| formula | system | theory | remark | result |
|---|---|---|---|---|
| amorphous InGaZnO4 | Ga atom (bonded to 4 O; 2.54 Å from the defect) at an O vacancy holding two H (charge +2; as one H on metal and a hydroxyl; the missing O was bonded to 3 In and 1 Ga; nearest metals In at 2.1 Å, In at 2.2 Å, Ga at 2.3 Å, In at 2.4 Å and Ga at 3.4 Å) | HSE06 on r2SCAN geometries | such values missed their lab check; a learned potential made the glass; the sign means little, as η is near 1 | quadrupole coupling C_Q of ⁷¹Ga 21.8 MHz |
| amorphous Ga2O3 | Ga atom (with a share of the trapped electrons; neighbours O at 1.87, 1.88 and 1.95 Å; nearest metal Ga at 2.44 Å; 1.71 Å from the defect) at an O vacancy holding one H (charge -1; as H on metal; the missing O was bonded to 3 Ga; nearest metals Ga at 1.5 Å, Ga at 1.7 Å, Ga at 2.2 Å, Ga at 2.9 Å and Ga at 3.4 Å) | LAK on r2SCAN geometries | such values missed their lab check; a learned potential made the glass; metals trap two of the electrons, and in HSE06 such forms are almost never as stable as charge +1; includes a lasting rearrangement of the glass; the sign means little, as η is near 1 | quadrupole coupling C_Q of ⁷¹Ga 23.4 MHz; field-gradient asymmetry η 0.90 |